crystal  symmetry  case  functional  result
ZrPd$_6$Pt intermetallic  P4/mmm, #123  -  r²SCAN  Fermi-level density of states 0.79 per eV per atom
La$_3$Cu$_2$Ga$_7$ intermetallic  R$\bar{3}$m, #166  -  r²SCAN  11 component of the elastic stiffness tensor in Voigt notation 139 GPa; 12 component of the elastic stiffness tensor in Voigt notation 43.1 GPa; 13 component of the elastic stiffness tensor in Voigt notation 58.8 GPa; 33 component of the elastic stiffness tensor in Voigt notation 135 GPa; 44 component of the elastic stiffness tensor in Voigt notation 60.8 GPa; 14 component of the elastic stiffness tensor in Voigt notation -8.8 GPa
CsCmO$_2$  P6$_3$/mmc, #194  -  r²SCAN  ⟨q$_{Bader}$⟩(Cs) 0.78 e; mean net atomic charge of curium from Bader analysis 2.03 e; ⟨q$_{Bader}$⟩(O) -1.40 e
rubidium nickel bromide (Rb$_2$NiBr$_5$)  I4mm, #107  -  r2SCAN+U+rVV10 shifted to the HSE06 gap  n(0) 2.81; ε$_∞$ 7.91; refractive index at 589 nm 1.22; optical anisotropy Δn in the long-wavelength limit 0.956; optical birefringence at 589 nm 0.592; photon energy at which the direct absorption coefficient reaches 1 μm⁻¹ 0.76 eV
Cd2B2O5  P-1  -  r2SCAN shifted to the HSE06 gap  n(0) 1.75; ε$_∞$ 3.07; refractive index at 589 nm 1.77; optical anisotropy Δn in the long-wavelength limit 0.080; optical birefringence at 589 nm 0.085; V-number 51
chromium iridium telluride (CrIrTe)  Cmcm, #63  -  r2SCAN+rVV10  formation enthalpy -0.3 eV per atom
copper indium fluoride (Cu$_2$InF$_6$)  Pnnm, #58  -  r²SCAN  electron effective mass 7.00 m_0
K2MnSnCl6  P-1  -  r2SCAN+U+rVV10  energy offset ΔE to the next same-spin valence band 0.32 eV
paolovite (Pd$_2$Sn)  -  119Sn Mössbauer spectrum  r²SCAN  isomeric shift of Sn referred to CaSnO$_3$ or SnO$_2$ 1.54 mm/s; Sn quadrupole splitting -0.84 mm/s; V$_{zz}$ at the Sn nucleus 10.0 ×10²¹ V/m²; EFG asymmetry (Sn) 0.24
Ba3Ca  P2/m  -  r²SCAN  net spin moment 0.0 Bohr magnetons per atom
lanthanum thorium oxide (La$_2$Th$_2$O$_7$)  P$\bar{4}$m2, #115  -  r²SCAN  effective mass of holes in the a–b plane 4.7 m_0; hole mass parallel to the c-axis 3.3 m_0
BaZnPF  P4/nmm  -  r²SCAN  modulus of elasticity in shear 34.2 GPa; Young's modulus 86.2 GPa; negative ratio of transverse to axial strain 0.26; mass per unit volume 5.15 g/cm^3; K 59.9 GPa; elastic anisotropy index Aᵁ 0.20
RbCeTe4  P4/nbm  -  r2SCAN+rVV10  net spin moment 0.0 Bohr magnetons per atom
AgPF$_6$  R$\bar{3}$, #148  -  HSE  theoretical direct band gap 5.70 eV; theoretical E$_{gap}$ with SO coupling 5.57 eV; theoretical direct band gap with SOC 5.59 eV
CsHSeO$_4$  P2$_1$/c, #14  -  r²SCAN  electron effective mass 0.61 m_0
lautite (CuAsS)  Pnma, #62  -  r²SCAN  average Bader volume per Cu atom 14.1 Å^3; average Bader volume per As atom 21.3 Å^3; average Bader volume per S atom 22.4 Å^3